compound  system  functional  remark  result
amorphous Si3N4 with 4.3 NH2 and 4.3 NH per nm²  reaction C2H2N3* + H2 → triazole + H* at a full inhibitor layer of 1,2,4-triazole (bound by triazole + NH2* → C2H2N3* + NH3; 3.4 per nm²), 1.16 nm² cell, gas at 10 Pa  transition-state theory on r²SCAN+rVV10  this method missed its lab check on layers' densities and losses; its edge-sharing tetrahedra may be unusually reactive; one patch of a glass that a learned potential made; the loss may only thin the layer; the slab has a lower form  lg(r_net / s⁻¹) per site, competing pathways excluded, T = 150 °C -31.3; lg(r_net / s⁻¹) per site, competing pathways excluded, T = 250 °C -24.5; lg(r_net / s⁻¹) per site, competing pathways excluded, T = 350 °C -19.8; lg(r_net / s⁻¹) per site, competing pathways excluded, T = 450 °C -16.4
a-HfO₂ with an OH site density of 6.7 sites/nm²  reaction HfCpCl3 → Hf(C5H5)Cl2* + Cl* (HfCpCl3 = trichloro(cyclopentadienyl)hafnium), 1.19 nm² cell, gas at 10 Pa  transition-state theory on optB88-vdW//r²SCAN+rVV10  r2SCAN+rVV10 missed its lab check on sticking probabilities; one patch of a glass that a learned potential made; the product can fall back, so it assumes a further step that takes 1 s  lg(r_net / s⁻¹) per site, competing pathways excluded, T = 150 °C -3.1; lg(r_net / s⁻¹) per site, competing pathways excluded, T = 250 °C -2.6; lg(r_net / s⁻¹) per site, competing pathways excluded, T = 350 °C -2.2; lg(r_net / s⁻¹) per site, competing pathways excluded, T = 450 °C -2.7
amorphous Al2O3 with 7.2 OH per nm²  reaction O-H* + RuO4 → O-RuO3(OH)*, 1.11 nm² cell, gas at 10 Pa  transition-state theory on optB88-vdW//r²SCAN+rVV10  r2SCAN+rVV10 missed its lab check on sticking probabilities; includes a surface proton's move; one patch of a glass that a learned potential made; other bonds change too; the product can fall back, so it assumes a further step that takes 1 s; the slab has a lower form; with estimated vibrations  lg(r_net / s⁻¹) per site, competing pathways excluded, T = 150 °C -14.2; lg(r_net / s⁻¹) per site, competing pathways excluded, T = 250 °C -14.1; lg(r_net / s⁻¹) per site, competing pathways excluded, T = 350 °C -14.1; lg(r_net / s⁻¹) per site, competing pathways excluded, T = 450 °C -14.0
pristine Ru(0001)  reaction [C2H3O2]* + Ti(NMe2)4 → NMe2* + [C2H3O2]Ti(NMe2)3* (Ti(NMe2)4 = tetrakis(dimethylamido)titanium) at a full inhibitor layer of acetic acid (bound by AcOH → C2H3O2* + ½ H2; 7.6 per nm²), 1.57 nm² cell, gas at 10 Pa  transition-state theory on r²SCAN+rVV10  not checked against measurements; a surface atom is drawn up, over an unknown barrier; from a constrained structure, not a true saddle; the final products' energy is unknown; with estimated vibrations  lg(r_net / s⁻¹) per site, competing pathways excluded, T = 150 °C -72.8; lg(r_net / s⁻¹) per site, competing pathways excluded, T = 250 °C -60.2; lg(r_net / s⁻¹) per site, competing pathways excluded, T = 350 °C -51.6
a-SiO₂ with an OH site density of 4.1 sites/nm²  reaction O-[C3H9Si]* + Ru(dmpd)2 → O-Ru(dmpd)* + [C3H9Si]dmpd (Ru(dmpd)2 = bis(2,4-dimethylpentadienyl)ruthenium) at a full inhibitor layer of (dimethylamino)trimethylsilane (bound by SiMe3(NMe2) + H* → SiC3H9* + C2H7N; 2.8 per nm²), less one molecule per cell,, 1.45 nm² cell, gas at 10 Pa  transition-state theory on ωB97M-V//r²SCAN+rVV10  not checked against measurements; from a constrained structure, not a true saddle; one patch of a glass that a learned potential made; the final products' energy is unknown; the slab has a lower form; with estimated vibrations  lg(r_net / s⁻¹) per site, competing pathways excluded, T = 150 °C -25.5; lg(r_net / s⁻¹) per site, competing pathways excluded, T = 250 °C -20.9; lg(r_net / s⁻¹) per site, competing pathways excluded, T = 350 °C -17.7
TiN (100), bare  reaction [C4H9O3P]H* + HfCl4 → [C4H9O3P]HfCl3* + HCl at a full inhibitor layer of butylphosphonic acid (bound by BuPO3H2 → PC4H10O3* + ½ H2; 5.6 per nm²), 1.78 nm² cell, gas at 10 Pa  transition-state theory on optB88-vdW//r²SCAN+rVV10  not checked against measurements; from a constrained structure, not a true saddle; its electronic state is in doubt; the final products' energy is unknown; with estimated vibrations  lg(r_net / s⁻¹) per site, competing pathways excluded, T = 150 °C -57.1; lg(r_net / s⁻¹) per site, competing pathways excluded, T = 250 °C -46.4; lg(r_net / s⁻¹) per site, competing pathways excluded, T = 350 °C -39.1
bare W(110)  reaction Hf(NMe2)4 → Hf(NMe2)3* + NMe2* (Hf(NMe2)4 = tetrakis(dimethylamido)hafnium) at a full inhibitor layer of methanethiol (bound by MeSH → CH3S* + ½ H2; 8.1 per nm²), less one molecule per cell,, 1.48 nm² cell, gas at 10 Pa  transition-state theory on optB88-vdW//r²SCAN+rVV10  not checked against measurements; a higher saddle may lie on the way; an unconfirmed saddle; the inhibitors move aside, over an unknown barrier; the product can fall back, so it assumes a further step that takes 1 s; the reference layer relaxed to a lower form; with estimated vibrations  lg(r_net / s⁻¹) per site, competing pathways excluded, T = 150 °C -45.2; lg(r_net / s⁻¹) per site, competing pathways excluded, T = 250 °C -40.4; lg(r_net / s⁻¹) per site, competing pathways excluded, T = 350 °C -37.0